r2SCAN run on Ru5Rh (Cm) finished: resistivity times mean free path along worst axis = 7.59 ×10⁻¹⁶ Ω m²